MoRu<sub>6</sub>, (001)-cut slab, t<sub>film</sub> ≈ 12 Å, surface ∥ parent {210}_cubic, outermost Ru → Co / PBEsol / density of states within about 0.2 eV of the Fermi level 1.184 states/eV per atom / spin polarisation near the Fermi level -14.01 % / largest spin moment on one atom 1.385 μB
Sr<sub>2</sub>Ag<sub>3</sub>Au<sub>3</sub>Ga<sub>8</sub> [Immm] / MACE-MPA-0 (machine-learned potential) / volume 21.7 Å³ per atom
ZnMoO4 [P2/c], Ag substituting for Zn, 1 in 4 / r²SCAN+D3(BJ)-ATM / substitution energy 3.75 eV
PtTa2S6 [C2/m] / rVV10 / volume 20.0 Å³ per atom
Ga<sub>4</sub>PSb<sub>3</sub> [P-43m] / PET-OMat-S (machine-learned potential) / shear modulus (Hill average) 30.81 GPa / Young's modulus (Hill average) 76.62 GPa / elastic constant C11 78.45 GPa / elastic constant C12 35.44 GPa / elastic constant C44 39.20 GPa / Poisson's ratio (Hill average) 0.243
La<sub>4</sub>GeAs<sub>2</sub> [I-42d], As-site Sb, 1/8 substitution / r²SCAN / lattice constant a 9.314 Å / lattice constant c 9.342 Å / mean distance from the doped site to its 8 nearest neighbours 3.315 Å / change in volume per atom 1.388 %
Al<sub>4</sub>ZrSiO<sub>10</sub> [Amm2] / mBJ (remark: doubtful) / hole mass (harmonic mean over directions) 1.512 m_e
MnFe<sub>4</sub>Co<sub>2</sub> [R3m] / SevenNet-0 (machine-learned potential) / elastic constant C44 43.21 GPa / Poisson's ratio (Hill average) 0.300
In<sub>3</sub>AlAs<sub>4</sub> [R-3m], neutral antisite Al on the In sublattice (site 1 of 2), 32-atom supercell / LDA / density of states within about 0.4 eV of the Fermi level 0.479 states/eV per atom
Nb<sub>2</sub>RuCo<sub>3</sub> [R-3m] / r²SCAN / lattice constant a 4.767 Å / lattice constant c 12.04 Å / density 9.751 g/cm³ / mean distance to the nearest neighbour 2.530 Å / mean distance from Ru to its 6 nearest neighbours 2.433 Å
FeInMn2N [P4/mmm], neutral In vacancy (VIn), 30-site supercell / r²SCAN / mean outward shift of the defect site's first shell of neighbours -0.052 Å / largest shift of a host atom 0.175 Å
Ti2Se3 [R-3c] / MACE-MPA-0 (machine-learned potential) / lowest optical phonon at the zone centre (negative if imaginary) 60.54 cm⁻¹
Sc<sub>2</sub>RuCo [P4/mmm], Co-site Ni, 1/8 substitution / MACE-MPA-0 (machine-learned potential) / substitution energy -0.43 eV
Sr3AlO [Pm-3m] / r²SCAN+D4 / density of states within about 0.4 eV of the Fermi level 0.647 states/eV per atom
LaAgCuGe2 [I-4m2] / r²SCAN / formation energy -0.52 eV per atom
Co3Cu5 [R-3m], Pd substituting for Cu (next to 6 Co and 6 Cu), 20% Pd / AM05 / density of states within about 0.4 eV of the Fermi level 0.897 states/eV per atom / spin polarisation near the Fermi level -61.58 % / net spin moment of the cell 5.327 μB / largest spin moment on one atom 1.731 μB